According to r2SCAN + spin-orbit coupling, p-type transport in SrTiTeO$_{6}$ in P312 (remark: The holes are so heavy that they may hop rather than move in bands, which the calculation assumes) has a Seebeck coefficient at 300 K (doping 1e+18 per cm³) of 785 μV/K, a Seebeck coefficient at 300 K (doping 1e+19 per cm³) of 587 μV/K, a Seebeck coefficient at 300 K (doping 1e+20 per cm³) of 388 μV/K and a Seebeck coefficient at 300 K (doping 1e+21 per cm³) of 187 μV/K.
At the r2SCAN + spin-orbit coupling level, electron carriers in stannite-type CZGS (remark: The undoped crystal's own electrons and holes change the coefficient by 10 μV/K or more up to 10¹⁸ per cm³ at 900 K, and the second set's often at heavier doping and lower temperature too. Those values hang on the gap, and on giving electrons and holes the same relaxation time. r2SCAN usually makes a gap too narrow. HSE06 gives these bands a gap of 1.64 eV) shows a Seebeck coefficient at 300 K (doping 1e+18 per cm³) of -280 μV/K, a Seebeck coefficient at 300 K (doping 1e+19 per cm³) of -119 μV/K, a Seebeck coefficient at 300 K (doping 1e+20 per cm³) of -76 μV/K and a Seebeck coefficient at 300 K (doping 1e+21 per cm³) of -27 μV/K.
According to r2SCAN + spin-orbit coupling, electron carriers in spinel magnesium gallium oxide has a Seebeck coefficient at 300 K (doping 1e+18 per cm³) of -342 μV/K, a Seebeck coefficient at 300 K (doping 1e+19 per cm³) of -159 μV/K and a Seebeck coefficient at 300 K (doping 1e+20 per cm³) of -44 μV/K.
According to r2SCAN + spin-orbit coupling, electron carriers in Ba$_{3}$Ta$_{2}$O$_{8}$ in R$\bar{3}$m has a Seebeck coefficient at 300 K (doping 1e+18 per cm³) of -392 μV/K, a Seebeck coefficient at 300 K (doping 1e+19 per cm³) of -202 μV/K and a Seebeck coefficient at 300 K (doping 1e+20 per cm³) of -63 μV/K.